DFT results

Ag<sub>2</sub>CuPO<sub>4</sub> (space group P2<sub>1</sub>/c, #14)
functional: r2SCAN+rVV10
enthalpy of formation: -1.3 eV per atom

Ag<sub>2</sub>ZnSnS<sub>3</sub> (space group P2<sub>1</sub>, #4)
functional: r2SCAN+rVV10
enthalpy of formation: -0.5 eV per atom

CaMgAsI (space group P-3m1)
functional: hybrid DFT (HSE06)
enthalpy of formation: -1.3 eV per atom

Sr<sub>4</sub>Pt<sub>5</sub> (space group Cmce, #64)
functional: DFT (r2SCAN)
enthalpy of formation: -0.9 eV per atom